Computed values

1. tetragonal NbP2S8 in P-4n2, no. 118: r2SCAN vib. free energy (50 K) 52 meV per atom, vib. free energy (100 K) 49 meV per atom, vib. free energy (200 K) 36 meV per atom, vib. free energy (298 K) 13 meV per atom, vib. free energy (600 K) -93 meV per atom, vib. free energy (1000 K) -291 meV per atom
2. Sr2Ti3O8 in C2/m, holes: r²SCAN + SOC Seebeck coefficient (1e+18 cm⁻³ doping, 300 K) 692 μV/K, Seebeck coefficient (1e+19 cm⁻³ doping, 300 K) 494 μV/K, Seebeck coefficient (1e+20 cm⁻³ doping, 300 K) 297 μV/K, Seebeck coefficient (1e+21 cm⁻³ doping, 300 K) 118 μV/K